formula & space group & expt. & functional & remark & formation enthalpy [eV per atom] \\
\hline
ordered Hf0.5Ti0.5VSeTe3 & P1 & - & rVV10 & - & -0.6 \\
Cu1 Sn6 Te2 & P-62m & - & SG4 & - & -0.1 \\
YRu3B2 & P6/mmm & - & MACE-MPA-0 (machine-learned potential) & - & -0.5 \\
orthorhombic SrCuO2 & - & - & r²SCAN & - & -1.8 \\
CrPtGa & P3m1 & - & MS2 & doubtful: it includes the strain energy of another functional's geometry & -0.2 \\
Sb1 Te1 U1 & P4/nmm & - & HSE & doubtful: it includes the strain energy of another functional's geometry & -1.1 \\
SnGe4Se5 & C2/m & - & rVV10 & doubtful: it includes the strain energy of another functional's geometry & -0.3 \\
Ca4 Cl1 P1 Se2 & I4/mmm & - & BLYP & - & -2.0 \\
B2 Ga1 N1 Sb2 & P3m1 & - & GGA-PBEsol & - & 0.2 \\
NaSrSnNbO6 & F-43m & - & r²SCAN & - & -2.6 \\
Ca3 O6 Se1 & R-3 & - & r²SCAN & - & -2.4 \\
Hf3B2N & P-3m1 & - & PBEsol+D3(BJ)-ATM & - & -1.0 \\
Ba3 Co1 Cu2 La6 & P-31c & - & HSE & doubtful: it includes the strain energy of another functional's geometry & 0.1 \\
Sc2AlSi2 & Immm & - & r²SCAN & - & -0.7 \\
Ga3 La2 Ni4 Zn1 & P-4m2 & - & MACE-MPA-0 (machine-learned potential) & - & -0.5 \\
Ti5CN4 & R-3m & - & r²SCAN & - & -1.8 \\
HgZn4S4Te & Imm2 & - & LDA & doubtful: it includes the strain energy of another functional's geometry & -0.6 \\
ordered Ba0.5Ca0.5MgBi2 & Imma & - & BEEF-vdW & doubtful: it includes the strain energy of another functional's geometry & -0.5 \\
Br1 I1 K1 & Cm & - & GGA-PBEsol & - & -1.3 \\
C1 Cl3 F3 Si1 & C2/m & - & r2SCAN+D3(BJ) & - & -1.6 \\
tungsten(IV) oxide & Fm-3m & WO2 (monoclinic, P21/c): formation enthalpy = -2.037 eV/atom (298 K) & RPA@r2SCAN & doubtful: it includes the strain energy of another functional's geometry & -1.5 \\
Al2 Ba1 O6 Ti1 & P4/mmm & - & SevenNet-0 (machine-learned potential) & - & -2.6 \\
CaIrO3-type magnesium metagermanate & - & MgGeO3 (phase not stated): formation enthalpy = -1208.3 kJ/mol (298 K) & PBEsol+D3(BJ) & doubtful: it includes the strain energy of another functional's geometry & -2.2 \\
ordered HfGe0.75Sn0.25 & Cmm2 & - & r²SCAN & - & -0.3 \\
MgScSn6 & P4/mmm & - & HSE & doubtful: it includes the strain energy of another functional's geometry & -0.1 \\
Hf1 Nb1 Se2 Te2 & P3m1 & - & SCAN & doubtful: it includes the strain energy of another functional's geometry & -0.9 \\
Ge1 Li1 Lu1 Ni1 & F-43m & - & optB86b-vdW & - & -0.6 \\
Bi1 O6 Sb1 Sc2 & R3 & - & SevenNet-0 (machine-learned potential) & - & -2.4 \\
H6 K1 Mn1 Na1 & F-43m & - & GGA-PBEsol & - & -0.1 \\
Mn2B2Al MAB phase & - & - & r²SCAN & doubtful: it includes the strain energy of another functional's geometry & -0.3 \\
Au2 Hf1 S1 Se2 & C2/m & - & WC & - & -0.6 \\
Co7Rh & Imm2 & - & MACE-MPA-0 (machine-learned potential) & - & 0.0 \\